Crystal & Case & Method & Remark & log10(r_net / s⁻¹) per site at 150 °C, competing reactions neglected & log10(r_net / s⁻¹) per site at 250 °C, competing reactions neglected & log10(r_net / s⁻¹) per site at 350 °C, competing reactions neglected \\
\hline
clean Ru(0001) surface & reaction Hf(NEtMe)4 → C12H31HfN4* + H* (by C-H scission; Hf(NEtMe)4 = tetrakis(ethylmethylamido)hafnium) at a full inhibitor layer of pyridine (bound by pyridine → pyridine*; 2.5 per nm²), less one molecule per cell,, 1.57 nm² supercell, gas pressure 10 Pa & transition-state theory on optB88-vdW//r2SCAN+rVV10 & not checked against measurements; assumes that the H is carried off; with estimated vibrations & 0.4 & -0.9 & -1.8 \\